Computed values

Formula; Symmetry; System; Theory; Remark; Result
monoclinic In4GaP3As2; Cm; -; DFT (PBEsol); -; formation energy -0.23 eV per atom
monoclinic Ti3SnO8; P2; +0.75% uniaxial strain along [100]; r2SCAN meta-GGA; -; "longest distance from Ti to its first shell of neighbours 2.154 Å; mean transverse strain -0.277 %"
orthorhombic Y4Ga3Sn; Pmm2; -; PET-OMat-S (machine-learned potential); -; lowest optical phonon at the zone centre (negative if imaginary) 47.49 cm⁻¹
trigonal BaSrHg2Sb2; P-3m1; at 2 GPa; DFT (PBEsol); -; density of states within about 0.2 eV of the Fermi level 0.325 states/eV per atom
orthorhombic CsCN; Pmmn; -; HSE06 hybrid DFT; -; calculated band gap 6.48 eV
cubic Cs3SO4F; P-43m; -; PBEsol+D3; doubtful; hole mass (harmonic mean over directions) 2.387 m_e
monoclinic Ge2H7NS; Cc; -; B1WC; -; calculated smallest direct gap 4.018 eV
Sb4As2TeS3; Cm; +0.8% uniaxial strain along [010]; HSE06+D3; -; "calculated smallest direct gap 0.629 eV; energy relative to the unstrained cell 0.324 meV/atom; uniaxial stress, positive in tension 0.532 GPa"
monoclinic PtTa2S4Se2; C2/m; -1.2% uniaxial strain along [010]; r²SCAN+D3(BJ); -; "longest distance from S to its first shell of neighbours 2.603 Å; mean transverse strain 0.191 %"
trigonal CaK2Se2; P-3m1; -0.8% biaxial strain in the (10-10) plane; PET-OMat-S (machine-learned potential); -; "energy relative to the unstrained cell 0.301 meV/atom; mean in-plane stress, positive in tension -0.201 GPa"
tetragonal YFeC2; P4/nmm; on the lattice of LuFeC2; DFT (PBEsol); -; "mean distance to the nearest neighbour 1.809 Å; mean distance from the Y site to its 5 nearest neighbours 2.398 Å"
tetragonal Pb2Ca2Sb2Se; I4/mmm; -; WC; -; volume 33.1 Å³ per atom
Sc2S3; Fddd; -0.8% uniaxial strain along [001]; HSE06 hybrid DFT; doubtful; mean electron effective mass 0.45 electron masses
tetragonal Cs2InCl5; P4/mmm; -; r²SCAN+SOC; -; formation energy -1.92 eV per atom
hexagonal ZnPd3; P63/mmc; on the lattice of MnPd3; vdW-DF2; -; density of states within about 0.2 eV of the Fermi level 0.963 states/eV per atom
tetragonal TiCr5Tl2; P-4m2; -; r2SCAN meta-GGA; -; "density 10.12 g/cm³; lattice constant c 4.686 Å; mean distance from the Tl site to its 12 nearest neighbours 2.748 Å"
cubic V2Pt6B; Fm-3m; -; OFR2; -; "density of states within about 0.2 eV of the Fermi level 0.859 states/eV per atom; spin polarisation near the Fermi level 95.98 %; largest spin moment on one atom 2.201 μB"
rhombohedral CrTi2ZrN4; R3m; -; OFR2; doubtful: it includes the strain energy of another functional's geometry; formation energy -1.63 eV per atom
tetragonal Y2FeAu; P4/mmm; -; PBEsol+DMFT; -; "largest lasting moment of a d shell in the paramagnet 0.872 μB; largest instantaneous moment of a d shell 1.913 μB; mass enhancement of the quasiparticles 1.710"
BaMnNiP2; I-4m2; +4.5% shear strain between [001] and [100]; rMS-RPBEl; -; density of states within about 0.2 eV of the Fermi level 0.399 states/eV per atom
tetragonal La3Mg4Lu; P4/mmm; +0.75% biaxial strain in the (001) plane; HSE06 hybrid DFT; -; volume 30.4 Å³ per atom
BaCa2Zn2CdSn; R3m; -; SG4; -; volume 28.3 Å³ per atom
orthorhombic CrS2; Fmm2; on the lattice of VS2; r²SCAN+D3(BJ); -; "mean distance to the nearest neighbour 2.314 Å; mean distance from the Cr site to its 6 nearest neighbours 2.317 Å"
rhombohedral LaAlO3; R-3c; +3.6% shear strain between [1-100] and [11-20]; r2SCAN meta-GGA; doubtful; hole mass (harmonic mean over directions) 1.518 m_e
orthorhombic ordered Ga0.625Al0.375Bi; Amm2; on the lattice of Ga5Al3Sb8; HSE06 hybrid DFT; -; calculated band gap 0.00 eV
Hf5Au3; P4/mmm; -; BEEF-vdW; -; density of states within about 0.2 eV of the Fermi level 0.688 states/eV per atom
CoAg; P21/m; -; PBEsol+DMFT; -; "largest lasting moment of a d shell in the paramagnet 1.388 μB; largest instantaneous moment of a d shell 1.774 μB; mass enhancement of the quasiparticles 4.869"
hexagonal MgCdZnS3; P63mc; -; HSE12; -; calculated band gap 3.23 eV
monoclinic C7H4BrNS; P21; -; rVV10; doubtful; hole mass (harmonic mean over directions) 3.571 m_e
orthorhombic MnFeZn4; Immm; -; r2SCAN meta-GGA; -; "density 7.567 g/cm³; mean distance to the nearest neighbour 2.507 Å; lattice constant a 4.163 Å; lattice constant b 5.337 Å; lattice constant c 7.355 Å; mean distance from the Fe site to its 14 nearest neighbours 2.753 Å"
orthorhombic CrRh3; Pmmn; -; PBEsol+SOC; -; density of states within about 0.2 eV of the Fermi level 1.067 states/eV per atom
Cu3Ga; Fm-3m; -; LDA (VWN); -; calculated band gap 0.00 eV